Simulation summary

HfTa2Nb2C5 (C2/m, No. 12), (010) face, 9.0 Å film
functional: HSE06
mean density of states in a window of roughly ±0.2 eV centred on EF: 0.256 states/eV per atom

AuAg4, (001)-oriented film, about 10 Å thick ({100} on the underlying cubic axes), with Li for the outermost Ag
functional: mBEEF
mean density of states in a window of roughly ±0.2 eV centred on EF: 0.320 states/eV per atom

Zr2CoGa3 (P6_3/mmc, No. 194), (10-10) face, 9.0 Å film
functional: PBEsol
mean density of states in a window of roughly ±0.2 eV centred on EF: 0.904 states/eV per atom

MoRu3Si2, (110)-oriented film, about 8 Å thick (on the ordered crystal's own axes), with Pt for the outermost Ru
functional: PBEsol
mean density of states in a window of roughly ±0.2 eV centred on EF: 0.568 states/eV per atom

IrCoGa2 (P4/mmm, No. 123)
functional: HISS
mean density of states in a window of roughly ±0.2 eV centred on EF: 0.189 states/eV per atom
spin polarization near EF: -11.99 %
maximum local spin moment: 1.446 μB

HfTiV2Se8 (C2/m, No. 12), 2D slab, 1 layer
functional: rVV10
mean density of states in a window of roughly ±0.2 eV centred on EF: 0.456 states/eV per atom
spin polarization near EF: 74.66 %
maximum local spin moment: 1.199 μB

Ti2GaN (P63/mmc)
functional: r2SCAN
mean density of states in a window of roughly ±0.2 eV centred on EF: 0.404 states/eV per atom

La2NBi (P4/nmm), (100) surface, 7.2 Å film
functional: r²SCAN+SOC
mean density of states in a window of roughly ±0.2 eV centred on EF: 0.279 states/eV per atom